DFT results

1. Si–N scission of a water-solvated silicon nitride cluster (Si(NH$_2$)$_2$(OH)-N(SiH$_3$)$_2$) by H$_3$PO$_4$ in combination with the H$_3$O⁺ cation, associative reaction path, 1 M etchant as a preformed complex, 3 added explicit waters: ωB97M-V/SMD//B3LYP-D4 (remark: this method missed its lab check) ΔG(TS4) vs. separated reactants (H transfer, 25 °C) -29.9 kJ mol⁻¹, relative Gibbs energy of intermediate 4 (adduct, 25 °C, separated reactants taken as zero) -71.7 kJ mol⁻¹, G$_{rel}$ of the 5th TS (Si-N bond scission, T = 25 °C, referenced to separated reactants) -54.1 kJ mol⁻¹, Gibbs energy ΔG of the post-reactive complex relative to the reactants at infinite separation (25 °C) -111.9 kJ mol⁻¹
2. the aqueous cleavage of the Si-N bond of Si(NH2)2-NH in the ring Si(NH2)2NH(SiH2NH)3 (a cluster model of silicon nitride) by water, 3 further explicit waters, in pure water, associative path: ωB97M-V/SMD//B3LYP-D4 (remark: this method missed its lab check) Gibbs free energy of the fourth transition state (Si-N bond cleavage) relative to the separated reactants at 25 °C 32.1 kJ mol⁻¹, Gibbs energy ΔG of the post-reactive complex relative to the reactants at infinite separation (25 °C) -34.6 kJ mol⁻¹
3. Si-N bond breaking by 2 HF (aqueous, Si3N4 cluster model Si(NH$_2$)F$_2$-N(SiH$_3$)$_2$), associative reaction path, 1 M etchant as a preformed complex, 3 added explicit waters: ωB97M-V/SMD//B3LYP-D4 (remark: this method missed its lab check) Gibbs free energy of the fourth transition state (Si-N bond cleavage) relative to the separated reactants at 25 °C -74.1 kJ mol⁻¹, Gibbs energy ΔG of the post-reactive complex relative to the reactants at infinite separation (25 °C) -114.8 kJ mol⁻¹
4. Si–N bond cleavage in SiF$_3$-N(CH$_3$)$_2$ (a cluster model of SiCN) by OH⁻ in aqueous solution, 3 additional explicit H₂O, etchant at 1 mol L⁻¹, associative reaction path: ωB97M-V/SMD//B3LYP-D4 (remark: this method missed its lab check; no saddle was found, so a constrained structure stands in for it) Gibbs free energy of the fourth transition state (Si-N bond cleavage) relative to the separated reactants at 25 °C -62.3 kJ mol⁻¹
5. the aqueous cleavage of the Si-O bond of SiF3-OSi(OH)3 (a cluster model of SiO2) by water (helped by acetic acid), 3 further explicit waters, etchant at 1 mol/L, associative path: ωB97M-V/C-PCM//B3LYP-D4 (remark: this method missed its lab check) Gibbs free energy of the fourth transition state (Si-O bond cleavage) relative to the separated reactants at 25 °C 44.5 kJ mol⁻¹, Gibbs energy ΔG of the post-reactive complex relative to the reactants at infinite separation (25 °C) 28.9 kJ mol⁻¹
6. the aqueous cleavage of the Si-N bond of Si(NH2)F2-NHSiH3 (a cluster model of silicon nitride) by two HF, 3 further explicit waters, etchant at 1 mol/L, its parts already together, associative path: PBE0-D3(BJ)/SMD//B3LYP-D4 (remark: this method missed its lab check; no saddle was found, so a constrained structure stands in for it) Gibbs free energy of the fourth transition state (Si-N bond cleavage) relative to the separated reactants at 25 °C -55.8 kJ mol⁻¹
7. Ta–O bond breaking mediated by two HF in the Ta$_2$O$_5$ model compound TaO(OH)$_2$-OTaO(OH)$_2$ in water, 3 additional explicit water molecules, 1 M preassociated etchant, incoming ligand binds to the metal first: ωB97M-V/C-PCM//B3LYP-D4 (remark: this method missed its lab check; no saddle was found, so a constrained structure stands in for it; includes the metal's uptake of water; the metal may hold too few waters; forms with a further bridge, which can be much lower, were left out) Gibbs free energy of the fourth transition state (Ta-O bond cleavage) relative to the separated reactants at 25 °C -136.5 kJ mol⁻¹
8. breaking of the silicon–oxygen bond of Si(OH)F$_2$-OSi(OH)$_3$, a cluster mimicking SiO$_2$, by the F⁻ anion with the NH$_4$⁺ cation in water, associative reaction path, 1 M etchant as a preformed complex, 3 added explicit waters: PBE0-D3(BJ)/SMD//B3LYP-D4 (remark: this method missed its lab check; in ωB97M-V/SMD it lies below a neighboring minimum, so is no barrier from that side) Gibbs free energy of the fourth transition state (Si-O bond cleavage) relative to the separated reactants at 25 °C 35.6 kJ mol⁻¹
9. acid hydrolysis of the Si–O bond in SiF$_3$-OGa(OH)$_2$(H$_2$O) (gallium silicate cluster model) with H$_3$O⁺ in aqueous solution, 3 additional explicit H₂O, etchant at 1 mol L⁻¹, associative reaction path: LC-ωPBE-D3(BJ)/SMD//B3LYP-D4 (remark: this method missed its lab check; includes the metal's uptake of water; the metal may hold too few waters; forms with a further bridge, which can be much lower, were left out) relative Gibbs free energy of transition state 4 at 25 °C (Si–O bond cleavage and H transfer, separated reactants = 0) 30.0 kJ mol⁻¹, Gibbs energy ΔG of the post-reactive complex relative to the reactants at infinite separation (25 °C) -4.8 kJ mol⁻¹
10. the aqueous cleavage of the Si-N bond of SiF3-N(CH3)SiH3 (a cluster model of SiCN) by HF, 3 further explicit waters, etchant at 1 mol/L, associative path: ωB97M-V/SMD//B3LYP-D4 (remark: this method missed its lab check) relative Gibbs free energy of transition state 4 at 25 °C (Si–N bond cleavage and H transfer, separated reactants = 0) -6.3 kJ mol⁻¹, Gibbs energy ΔG of the post-reactive complex relative to the reactants at infinite separation (25 °C) -78.2 kJ mol⁻¹